* freestanding (001)-oriented monoclinic Hf0.5Zr0.5O2 (P21/c) thin film with a thickness of 6 cation layers, 2×1 slab model, Hf and Zr on alternating atomic planes, nothing adsorbed: r2SCAN+rVV10 (remark: not checked against measurements) surface energy (mean of both faces) 1.92 J/m2, energy relative to the bulk monoclinic (P21/c) phase 532.3 meV per cation, energy of the crystal that it was cut from relative to the bulk monoclinic (P21/c) phase 0.4 meV per cation, magnitude of the difference between its faces' vacuum levels 0.48 eV